DFT results

r²SCAN+D4 predicts that Al2TaS6 (P-31m) has a shear modulus of 15 GPa and a modulus of elasticity in tension of 40 GPa.
r²SCAN+U gives YFeGe2O7 (C2/m) a shear modulus of 29 GPa and a modulus of elasticity in tension of 80 GPa.
r²SCAN gives CaSn3F12 (P21) a shear modulus of 11 GPa and a modulus of elasticity in tension of 25 GPa.
r²SCAN gives ScMnP (P-62m) a shear modulus of 86 GPa and a modulus of elasticity in tension of 206 GPa.